Calculated properties

With r2SCANh, we obtain for Lu8Bi7SbO32 (C2) a computed electronic band gap of 2.10 eV.
Calculations on rutile SnO2 with G0W0 from r2SCAN, before the exciton yield a computed fundamental gap from G0W0 without electron–hole interaction of 3.42 eV.
With r2SCAN, we obtain for CrAl3 (I4/mmm) a magnetic moment per atom of 0.00 Bohr magnetons per atom.
With r2SCAN+U, we obtain for SmTiO3 (Pnma) (remark: 4f moments left out) a maximum local moment m_max of 0.68 Bohr magnetons, a magnetization of 0.19 T and an energy of the lowest non-ferromagnetic order relative to the ferromagnetic state of 4 meV per magnetic atom.
Calculations on a neutral Va_{O} center in Bi3SbO7 (P-1) with r2SCAN yield a vacancy-induced change in total magnetic moment of 0.00 Bohr magnetons.
Calculations on ScSbS3 (Pnma) with r2SCAN yield a mean atomic volume of 23.7 Å³ per atom.
With r2SCAN, we obtain for the (201) surface of Fe2Co5Ge (Pbam) a WF of 4.75 eV.
With r2SCAN, we obtain for Sc11Nb3O24 (-112) (P1) an energy of adsorption of CO at a metal or metalloid ion site of -0.44 eV.
With RPBE, we obtain for Ir6Zn5Si (001) (Immm) an E_ads of OH (RPBE) of 0.30 eV, a Cl adsorption energy (RPBE) of -0.65 eV and a ΔE(*Cl) − ΔE(*OH) (GGA-RPBE) of -0.951 eV.
Calculations on the (100) surface of LaPdIn4 (Cmcm) with RPBE yield a WF of 3.75 eV.
Calculations on CaY2S4 (Pnma) with r2SCAN yield a mean atomic volume of 23.7 Å³ per atom.
Calculations on interstitial H in Li2Sn2Se3 (C2/m) with the study of a defect (r2SCAN, against HSE06's band edges) yield a defect formation energy for a midgap Fermi level, minimized over the allowed atomic chemical potentials of 1.59 eV.
Calculations on C6H6ON2S2 (P21/c) with r2SCAN+rVV10 yield a bulk modulus K of 12 GPa.
Calculations on Tm4PtGe3 (Pmm2) with r2SCAN yield a ΔEf of -1.07 eV per atom.
Calculations on Y2Pt5Ge3 (Ibam) with r2SCAN yield a magnetic moment per atom of 0.00 Bohr magnetons per atom.
Measurements on CdIn2Te4 (I-4) find a band gap of 1.15 eV (indirect). Calculations on defect chalcopyrite CdIn2Te4 with HSE06 yield a computed electronic band gap of 1.67 eV.
With HSE06, we obtain for Bi6WO12 (R-3) a computed minimum vertical gap between the valence and conduction bands of 3.67 eV.
With r2SCAN, we obtain for ThFe2SiC (Cmcm) a ΔEf of -0.43 eV per atom.
Calculations on Mg2MnPd5 (041) (Pbam) with r2SCAN yield a H2S adsorption energy ΔE_ads in the molecular state from r2SCAN of -0.43 eV.
Calculations on Ni2Pt3 (Cmmm) with r2SCAN yield a ΔEf of -0.10 eV per atom.
Calculations on La2MoO6 (I41/acd) with r2SCAN yield a bulk modulus K of 104 GPa.
Calculations on CuNbO3F (P-1) with HSE06 yield a computed electronic band gap of 3.72 eV.
With r2SCAN, we obtain for La20Ag3AuS32 (100) (I-4) a surface energy per unit area of 0.84 J/m².
Calculations on Cr3AlC2 MAX phase (no spin) with r2SCAN yield a D_calc of 5.64 g cm⁻³, an energy of cohesion of 4.83 eV per atom and a DOS at EF of 1.203 per eV per atom.
With HSE06, we obtain for RbBa2Bi3O9 (P-3m1) a computed electronic band gap of 0.00 eV.
Calculations on the (010) surface of LaYO2(O2) (Cm) with RPBE yield a H adsorption energy (RPBE) of -1.12 eV.
Calculations on chalcopyrite AuInSe2 (211) with r2SCAN (remark: perhaps lowered by a distortion) yield a surface energy per unit area of 0.20 J/m².
Calculations on CaPdF4 (I4/mcm) with HSE06 yield a computed electronic band gap of 3.44 eV.
Calculations on SnNb2O6 (C2/c) with r2SCAN yield an energy of the self-trapped electron level below the conduction band edge of 0.92 eV, a self-trapping energy EST for electrons of 0.18 eV and a depth of the self-trapped electron level on Nb of 0.92 eV.
With HSE06, we obtain for BaCdO2 (Pnma) a HSE06 conduction-band complexity factor of 1, a HSE06 electron effective mass along the lightest direction of 0.33 m_0, an effective mass m* of electrons along the axis of largest mass from the HSE06 hybrid functional of 0.35 m_0, a smallest HSE06-calculated vertical energy difference between the electron band and the next band near the CB edge of 1.46 eV, an assured Fermi surface complexity factor for electrons from HSE06 of 1 and an assured conduction-band density of states effective mass at the HSE06 level of 0.33 m_0.
With HSE06 with spin-orbit coupling where it matters, averaged at 300 K, over all directions, we obtain for Ag2HgGeTeS3 (Cm) an average effective mass of holes with the HSE06 hybrid functional of 0.77 m_0.
With r2SCAN+rVV10, we obtain for Al5As3Se3 (Pmm2) a bulk modulus K of 55 GPa.